Simulation summary

formula & space group & theory & remark & alloy formation enthalpy from the Pmn21 parent compounds IrPdGe$_{2}$ and PtPdGe$_{2}$ [meV/atom] \\
\hline
IrPtPd$_{2}$Ge$_{4}$ & Pm & mBEEF & doubtful: it includes the strain energy of another functional's geometry & -3.620 \\